Computed values

crystal & space group & functional & result \\
\hline
CoZnCuF$_6$ & C2/c & r2SCAN+U & root-mean-square displacement of copper atoms along a at 298 K 0.081 Å; r.m.s. amplitude of vibration of copper parallel to the b axis at 298 K 0.087 Å; Cu c-axis RMS displacement at 298 K 0.082 Å; root-mean-square displacement of zinc atoms along a at 298 K 0.085 Å; r.m.s. amplitude of vibration of zinc parallel to the b axis at 298 K 0.086 Å; Zn c-axis RMS displacement at 298 K 0.107 Å \\
InMg$_2$BiO$_6$ & R3 & r2SCAN meta-GGA & O c-axis RMS displacement at 298 K 0.078 Å; root mean square atomic displacement (O, ⊥ c, 298 K) 0.072 Å \\
AlCdSbTe & R3m & r2SCAN+rVV10 & Cd c-axis RMS displacement at 298 K 0.128 Å; root mean square atomic displacement (Cd, ⊥ c, 298 K) 0.154 Å; Al c-axis RMS displacement at 298 K 0.117 Å; root mean square atomic displacement (Al, ⊥ c, 298 K) 0.112 Å; Sb c-axis RMS displacement at 298 K 0.113 Å; root mean square atomic displacement (Sb, ⊥ c, 298 K) 0.105 Å \\
BaGa2Ge2O8 & P21/c & r2SCAN meta-GGA & root-mean-square displacement of germanium atoms along a at 298 K 0.082 Å; r.m.s. amplitude of vibration of germanium parallel to the b axis at 298 K 0.078 Å; Ge c-axis RMS displacement at 298 K 0.086 Å; root-mean-square displacement of oxygen atoms along a at 298 K 0.111 Å; r.m.s. amplitude of vibration of oxygen parallel to the b axis at 298 K 0.111 Å; O c-axis RMS displacement at 298 K 0.116 Å \\